Simulation summary

| Formula | Symmetry | experiment | Theory | Crystallographic density Dx [g/cm3] | E_compound − E_competing phases [meV per atom] |
|---|---|---|---|---|---|
| Cu2ZnNiO4 | P2/c | - | r2SCAN+U | 6.67 | 64 |
| CaTiO3 | No. 148 | CaTiO3 (perovskite, Pnma): density 4.03 g/cm³ (293 K) | r2SCAN+U | 3.72 | 46 |